DFT results

formula  symmetry  case  functional  remark  formation energy E_f [eV]
triclinic Ge6SSe4Te  P1  neutral Se-site vacancy (site 2 of 4), 24-atom cell, from the pure elements  PET-MAD-S 1.6 (machine-learned potential)  -  1.93
trigonal Ca2Ni3CuSi2  P3m1  neutral Si on the Cu site, 32-atom cell, from the pure elements  SevenNet-0 (machine-learned potential)  -  -0.59
trigonal VSnS3Te  P3m1  neutral Sn-site vacancy, 24-atom cell, from the pure elements  r2SCAN  doubtful: it includes the strain energy of another functional's geometry  5.44
monoclinic Ga4N2PAs  Cm  neutral native As interstitial, 32-atom cell, from the pure elements  r2SCAN  -  2.80
SrCaCuGe2Si  Fmmm  neutral Sr vacancy, 24-atom cell, from the pure elements  HSE06  doubtful: it includes the strain energy of another functional's geometry  3.47
trigonal HfNb2VN4  P3m1  neutral native N interstitial, 32-atom cell, from the pure elements  HSE06  doubtful: it includes the strain energy of another functional's geometry  4.52
trigonal La2Pt3NiIn2  P3m1  neutral In on the Ni site, 32-atom cell, from the pure elements  r2SCAN+rVV10  doubtful  -0.15
tetragonal Ba5InSi2  I4/mcm  neutral In-site vacancy, 32-atom cell, from the pure elements  HSE06  doubtful: it includes the strain energy of another functional's geometry  0.97
tetragonal Sr2Ir3AgSn4  P-4m2  neutral Ir on the Sn site (site 2 of 3), 30-atom cell, from the pure elements  PET-OMAD-S (machine-learned potential)  -  1.41
monoclinic Sr3Pt8Zn  Cm  neutral Sr-site vacancy (next to 12 Pt and 4 Sr), 36-atom cell, from the pure elements  HSE06  doubtful: it includes the strain energy of another functional's geometry  2.97
rhombohedral Mg2Cd3S4Te  R3m  neutral native Mg interstitial, 40-atom cell, from the pure elements  r2SCAN+D3(BJ)-ATM  -  2.38
tetragonal MnCu3Al4  P4/mmm  neutral Cu-site vacancy (8-fold site), 32-atom cell, from the pure elements  r2SCAN  -  0.14
P  Amm2  neutral P vacancy (site 1 of 4), 24-atom cell, from the pure elements  r2SCAN+D3(BJ)  -  0.89
monoclinic Ga7As4Sb3  Cm  neutral Sb-site vacancy (site 3 of 3), 28-atom cell, from the pure elements  SCAN  doubtful: it includes the strain energy of another functional's geometry  2.92
monoclinic Ba3TaSn2O9  P2/m  neutral Ba-site vacancy (site 1 of 2), 30-atom cell, from the pure elements  HSE06  doubtful: it includes the strain energy of another functional's geometry  2.97
monoclinic AgCuNiSn  P2_1/m  neutral Sn-site vacancy, 32-atom cell, from the pure elements  PBEsol  doubtful  1.25
orthorhombic IrAsTe  Pmn2_1  neutral As-site vacancy, 24-atom cell, from the pure elements  PET-OMat-S (machine-learned potential)  -  3.09
TiPt4Se8Te2  P3m1  neutral Cu interstitial, 45-atom cell, from the pure elements  r2SCAN  doubtful: it includes the strain energy of another functional's geometry  0.54
In3Ga4AsSb6  P1  neutral As-on-Ga antisite (site 1 of 4), 28-atom cell, from the pure elements  LDA  doubtful: it includes the strain energy of another functional's geometry  1.27
Y3Au7Ga4  P-1  neutral Y vacancy (site 1 of 2), 28-atom cell, from the pure elements  r2SCAN+SOC  doubtful: it includes the strain energy of another functional's geometry  3.03
Cd10SSe5Te4  P1  neutral Cu interstitial, 40-atom cell, from the pure elements  HSE06  doubtful: it includes the strain energy of another functional's geometry  1.55
orthorhombic In2Ga3P4As  Imm2  neutral P-site vacancy (site 2 of 4), 30-atom cell, from the pure elements  mBEEF  doubtful: it includes the strain energy of another functional's geometry  2.58
tetragonal Mg2Rh2Si  P4/mbm  neutral Rh-site vacancy, 40-atom cell, from the pure elements  HSE06  doubtful: it includes the strain energy of another functional's geometry  2.52
orthorhombic CsMg3CdAs3  Pmm2  neutral Cd-site vacancy, 32-atom cell, from the pure elements  MS-B86bl  doubtful: it includes the strain energy of another functional's geometry  2.06